PBEsol gives Ag1 Al1 Se1 Te1 (No. 9) (remark: doubtful) a static ε_r of 10. r2SCAN gives alpha-B (+2.4% biaxial strain in the (0001) plane) a static ε_r of 9. Experiment gives unstrained B (phase not stated) a static permittivity of 13 (at 0.5 MHz). r2SCAN predicts that Al1 Ga1 O12 W2 Y2 (No. 147) (on the lattice of Sc2AlGaW2O12) has a static ε_r of 17. r2SCAN gives Mg6 S1 Te5 (No. 6) a static ε_r of 7.